Calculated properties

crystal	symmetry	case	functional	remark	result
ordered Cs0.5RbLi0.5O	Pnnm, orthorhombic	-	r2SCAN+rVV10	-	conduction-band effective mass along a 0.39 m_0; effective electron mass in the c direction 0.40 m_0; me* along b 0.42 m_0
Pm2TeS2	P-3m1, trigonal	-	r2SCAN+rVV10	-	ΔHf -2.19 eV/atom
Mg9AgIn2	P4/mmm, tetragonal	-	r2SCAN meta-GGA	-	unscreened free-electron (Drude) plasma energy 6.76 eV; minimum unscreened plasma energy over polarizations 6.32 eV; lowest bulk plasmon energy 11.02 eV; plasmonic FOM (−Re ε/Im ε) at 633 nm 2.3; solar absorptance of an opaque sample 15 %; T_vis of a 10 nm film 22 %
Sr4N2HI	R-3m, rhombohedral	-	r2SCAN meta-GGA	-	NN Sr–N separation 2.63 Å; NN Sr–H separation 2.87 Å; NN Sr–I separation 3.44 Å
ScSeAt	Pmmn, orthorhombic	-	r2SCAN+rVV10	-	energy above the hull (EAH) 0.0 meV/atom; ρ 5.73 g/cm3; formation energy E_f calculated with spin–orbit coupling (SOC) -1.553 eV/atom
WPd3Pt4	I4/mmm	-	r2SCAN meta-GGA	-	G 86.1 GPa; elastic modulus (E) 231 GPa; Poisson's coefficient ν 0.34; ρ 17.6 g/cm3; bulk modulus 241 GPa; universal elastic anisotropy index 0.40
Zr6AgBi2	P-62m	-	r2SCAN meta-GGA	metallic, and in good metals electrons carry most of the heat	bulk modulus divided by modulus of rigidity 2.12; longitudinal wave speed cL 4.55 km s⁻¹; vt 2.45 km s⁻¹; average acoustic velocity 2.73 km s⁻¹; Debye temperature 286 K; glass limit of κ_lat 0.65 W/mK
K4Y3NpSe8	R-3m	-	r2SCAN+rVV10	-	mean Bader charge on potassium atoms 0.80 e; mean Bader charge on yttrium atoms 1.98 e; mean Bader charge on neptunium atoms 1.80 e; mean Bader charge on selenium atoms -1.36 e
Rb3Hg2Cl7	I4/mmm	-	HSE06 hybrid DFT	-	calculated direct gap Eg^dir 2.99 eV; calculated band gap with SOC 1.55 eV; calculated minimum direct band gap with spin-orbit coupling 2.94 eV
CaPaBr6	C2/m, monoclinic	-	r2SCAN+rVV10 shifted to the HSE06 gap	-	refractive index along the b axis at 589 nm 1.80; index of refraction at 589 nm for light polarized 12° from the c-axis 1.83; refractive index at 589 nm in a direction 30° from the a axis 1.84
K3Ce2NpN6	C2/m, monoclinic	237Np Mössbauer resonance	r2SCAN meta-GGA	-	Np isomer shift relative to NpAl2 -64 mm/s; quadrupole coupling eQV_zz at the Np site 132.41 mm/s; principal component of the electric field gradient at the neptunium site 67.7 ×10²¹ V/m²; electric field gradient asymmetry η at the neptunium nucleus 0.01
Y6SnBi2Te3	C2/m, monoclinic	-	r2SCAN+rVV10	-	Fermi-level DOS including spin-orbit effects 0.31 per eV per atom